Computed values

rev-vdW-DF2 run on CH3CH2CH2/Ru(0001) finished: nearest surface Ru distance from adsorbate C = 2.31 Å, nearest surface Ru distance from adsorbate H = 1.92 Å, length of the longest C-C bond within the adsorbed species = 1.53 Å, d_C–H of the adsorbed species = 1.17 Å
HSE06 hybrid DFT run on baddeleyite (ZrO2), calcium-for-zirconium substitution, lowest-energy structure taken separately for each charge (remark: not checked against measurements) finished: Ω_rel for q = -2 with EF at the valence-band maximum = 7.8 Å^3, relaxation volume at charge -2, Fermi level at the bottom of the conduction band = 9.0 Å^3, strain derivative of the defect formation energy, dE_f/dε, for biaxial tension in the (001) plane, q = -2, EF at the VBM = -223 meV/%, strain derivative of the defect formation energy under uniaxial tension along [100], charge state -2, Fermi level at the VBM = -117 meV/%
HSE06-D3(BJ)//r²SCAN+rVV10 run on fluorinated alpha-Al2O3(0001), 10.2 F/nm², reaction Al* + F* + HNMe2(g) → Al(NMe2)* + HF(g) at a top Al atom (originally bonded to 3 F and 3 O), rebuilt surface geometry, in-plane cell area 1.37 nm² (remark: not checked against measurements; the starting site has a lower form; the surface has many rebuilt forms, and lower ones may exist) finished: reaction energy of the ligand's uptake = -0.08 eV
CCSD(T)//PBE0-D3(BJ) run on gas-phase reaction HfCl2(NH2)2 → HfCl2(NH2) + NH2 (remark: not checked against measurements) finished: bond-breaking enthalpy at 298 K = 442.5 kJ mol⁻¹
r²SCAN+rVV10//rev-vdW-DF2 run on surface step AlH(CH3)2F* + TaF4* → Al(CH3)2F* + TaHF4* on the aluminum-terminated (110) face of Al3Ta (remark: the same calculation in rev-vdW-DF2 missed its lab check; no saddle, as the path falls straight to the products) finished: proposed-path barrier height with the reactants adsorbed far apart as the zero of energy = 0.20 eV
r2SCAN meta-GGA run on Te-doped GaAs (F-43m, 6.25% of As sites substituted, 1.4×10²¹ cm⁻³), periodic neutral impurities, r2SCAN lattice of the undoped host, spin-orbit coupling neglected (remark: the same calculation in HSE06 missed its lab check; the sampled k-points may miss some valleys) finished: absorption-edge blueshift for the pristine host with as many added electrons and a uniform compensating background = 0.943 eV, optical effective mass m*_opt of the dopant-free host with as many extra electrons and a uniform neutralizing background = 0.233 m₀, unscreened plasma energy ħω_p of the undoped host at the same electron density in jellium = 2.85 eV
PBE0-D3(BJ)//ωB97X-D3(BJ) run on reactant complex of the gas-phase ligand exchange Ta((CH3)3CN)(N(CH3)2)3 + AlH3 → TaH((CH3)3CN)(N(CH3)2)2 + AlH2(N(CH3)2), multiplicity: singlet (remark: not checked against measurements) finished: relative enthalpy at 298 K (vs. separated reactants) = -174.6 kJ mol⁻¹
DFT-LDA run on untwisted (0°) bilayer HfSe2 in the AbC BcA registry, site letters run upward through the stack, cations lowercase and anions uppercase (remark: not checked against measurements; rough, as the gap is nearly or fully closed) finished: theoretical bandgap energy = 0.13 eV
RPBE//rev-vdW-DF2 run on the reaction Hf(CH3NCH2)(N(CH3)2)* → Hf(N(CH3)2)* + CH3NCH2* on Si-terminated HfSi(210) (axes b < c < a) (remark: the top lies below the separated reactants or products) finished: Ea from the adsorbed reactant = 1.42 eV
r²SCAN on a learned potential's geometries run on additional O atom in a-Ta75Si25, mean across supercells (remark: a learned potential made the glass; too high, as those sites weren't relaxed in DFT) finished: median energy of its other sites above the most stable = 1.82 eV
LDA + Landauer transport run on Co at the Σ11 (332)[1-10] symmetric tilt grain boundary in fcc Cu, substituting for Cu, 3.34 solute atoms per nm² (remark: the same calculation in r2SCAN missed its lab check on pure metals' clean boundaries; the solute hardly binds there; the solute's site lies off the boundary plane; what a magnetic solute adds depends strongly on the functional; may not be converged) finished: spin-up RA product = 0.398 fΩ m², RA_↓ = 0.933 fΩ m²
optB88-vdW//rev-vdW-DF2 run on star-C4 adsorbed on Rh(111), star-C4: three bare carbon atoms around a fourth (remark: the same calculation in rev-vdW-DF2 missed its lab check) finished: E_form using CH4 gas and H2 gas as references = 7.41 eV
DFT (PBEsol) run on zinc- and zirconium-codoped wurtzite GaN, with 16.7% and 16.7% of cation sites occupied, respectively, no applied stress, one quasirandom Ga32Zn8Zr8N48 supercell, single-domain homogeneous reversal by way of the h-BN-type structure (remark: not checked against measurements) finished: ferroelectric switching barrier = 260.3 meV per formula unit, energy difference between the reversed and initial states at fixed dopant positions = -4.1 meV per formula unit, ½ΔP on switching, c-axis component = 121.3 μC/cm2
a mean-field microkinetic model on rev-vdW-DF2 (worse than guessing on published processes) run on thermal ALD of Ni2Si on Ni-terminated δ-Ni2Si(100) (axes b < a < c) from NiCl2, then SiH4, then H2, doses: 10 Pa for 2 s then 100 Pa for 10 s then 100 Pa for 10 s, with 5 s purges (remark: this model missed its lab check; growth from the precursor alone may be false; some by-products' volatility is assumed; saturation is unsure, as dense layers rebuild the surface; by-products leave only because the model's crowding weakens their binding; unlimited, CVD-like growth from an endless supply of gas, off the film's composition, with solid NiCl2 favoured; the amount may depend on the film's assumed reach; growth may be false, as a reactant would probably just condense) finished: net Ni loading per cycle at T = 200 °C = 32 atoms/nm², net Si loading per cycle at T = 200 °C = 64 atoms/nm²
scalar-relativistic ωB97M-V run on an isolated pair of neutral Sc and Xe atoms, lowest electronic state found, classical scattering by the repulsive part of the potential, by centre-of-mass energy (remark: not checked against measurements) finished: diffusion cross section at 100 eV = 5.16 Å², diffusion cross section at 300 eV = 3.02 Å², diffusion cross section at 1000 eV = 1.49 Å², diffusion cross section at 3000 eV = 0.749 Å²
transition-state theory on r²SCAN+rVV10 run on amorphous Si3N4 with 4.3 NH2 and 4.3 NH per nm², reaction N-H* + HfCp(NMe2)3 → N-Hf(C5H5)(NMe2)2* + HNMe2 (HfCp(NMe2)3 = (cyclopentadienyl)tris(dimethylamido)hafnium) at a full inhibitor layer of acetic acid (bound by AcOH + NH2* → C2H3O2* + NH3; 4.3 per nm²), less one molecule per cell,, 1.16 nm² cell, gas at 10 Pa (remark: not checked against measurements; its edge-sharing tetrahedra may be unusually reactive; one patch of a glass that a learned potential made; the slab has a lower form; with estimated vibrations) finished: activation energy for reaction out of the adsorbed state from the Arrhenius equation at 250 °C = 1.37 eV, log10 of the prefactor of the reaction from the adsorbed state in s⁻¹ at 250 °C = 10.3, lg(k/s⁻¹) for the reaction starting from the adsorbed state, 250 °C = -2.9, log10(k_−1/s⁻¹) for the reverse step at 250 °C = 7.3, log10 of the reactive sticking coefficient at 250 °C = -14.1
DFT (PBEsol) run on cubic Ag in Fm-3m, cubic, V_Ag migration, path: a nearest-neighbour hop finished: migration energy = 0.72 eV
ωB97M-V//ωB97X-D3(BJ) run on gas-phase dissociative ionization e⁻ + GaMe(NEt2) → Ga(NEt2)⁺ + CH3 + 2 e⁻ (remark: not checked against measurements) finished: thermochemical reaction threshold ΔE(0 K) = 8.25 eV
transition-state theory on rev-vdW-DF2//r²SCAN+rVV10 run on methylated amorphous SiO2 with 2.8 Si-CH3/nm² and 1.4 OH/nm² (model of SiOCH), GeCl4 adsorbed, 1.45 nm² supercell (remark: not checked against measurements; one patch of a glass that a learned potential made; the slab may have a lower form) finished: Arrhenius desorption activation energy of the intact molecule at 250 °C = 0.31 eV, log10 of the molecular desorption rate constant in s⁻¹ at 150 °C = 12.1, log10 of the molecular desorption rate constant in s⁻¹ at 250 °C = 12.8
r²SCAN+rVV10 run on Sc2O3 glass, reaction Sc-O + H2O → Sc-OH + H-O of one molecule with one Sc-O bond, FS of the reaction at a single 2.02 Å bond chosen for low ETS, 6 O around the attacked Sc and 3 Sc around the leaving O, its other bonds at 98° and 123° to this one (remark: a learned potential made the glass; other bonds change too; the attacked bond doesn't fully break) finished: d(Sc–O) between the attacked and leaving atoms = 2.22 Å, separation between the Sc under attack and the incoming molecule's O = 2.18 Å, O(molecule)–H(transferred) distance = 2.01 Å, d(O_leaving–H_transferred) = 0.99 Å
ωB97M-V/SMD//B3LYP-D4 run on the aqueous cleavage of the In-P bond of In(OH)2(H2O)-PH2 (a cluster model of InP) by H2SO4, 3 further explicit waters, etchant at 1 mol/L, its parts already together, a path on which the metal first binds the new group (remark: this method missed its lab check; includes the metal's uptake of water; the metal may hold too few waters) finished: Eel(product complex) − Eel(separated reactants) = -141.1 kJ mol⁻¹
HSE06 hybrid DFT run on interstitial O in amorphous In-Ga-Zn oxide (In:Ga:Zn = 3:1:2), at a site where it rests at charge 0 as a peroxide ion, with O bonded to Ga at 1.86 Å, In at 2.27 Å, and O bonded to Zn at 2.02 Å, In at 2.32 Å (remark: a learned potential made the glass; not checked against measurements, and a related check on crystals missed; the RPA puts such levels lower in energy; one site in one model) finished: Ec − ε(0/2−) = 0.49 eV
LAK with a full core hole on r²SCAN geometries run on InGaZnO4 in the amorphous phase, O atom (of a hydroxyl; neighbours Ga at 1.92 Å (which has 4 O), In at 2.21 Å (6 O), Zn at 2.29 Å (5 O); H at 0.982 Å; 0.98 Å from the defect) at interstitial H (charge +1; as a hydroxyl; nearest metals Zn at 2.2 Å, Ga at 2.3 Å, In at 2.4 Å, In at 2.6 Å and Zn at 2.7 Å), broadened by 1 eV, energy scale aligned to the experimental peak of ZnO (remark: not checked against measurements; a learned potential made the glass) finished: O K-edge XAS peak cross-section (1st of 2 peaks) = 1.39 Mb, O K-edge XANES peak height (absolute cross section, 2nd of 2 peaks) = 0.93 Mb
transition-state theory on rev-vdW-DF2//r²SCAN+rVV10 run on clean Ge(001)-(2×1) apart from the reaction site, reaction SiH2Cl* → SiH2* + Cl* (decomposition of an adsorbed fragment; the group's Cl moves to a surface Ge atom that is three or more bonds from its site, and its Si atom bonds to a surface Ge atom that is two bonds from its site) at the two atoms of one dimer (Ge-SiH2Cl and Ge-Cl), 2.56 nm² surface cell (remark: r2SCAN+rVV10 missed its lab check on barriers; a higher saddle may lie on the way; a state with two lone dangling bonds may have a lower, spin-polarized form; other bonds change too) finished: decadic logarithm of the kinetic constant for passing over the barrier, k in s⁻¹, at 300 °C = 2.4, decadic logarithm of the kinetic constant for passing over the barrier, k in s⁻¹, at 400 °C = 3.9, decadic logarithm of the kinetic constant for passing over the barrier, k in s⁻¹, at 500 °C = 5.0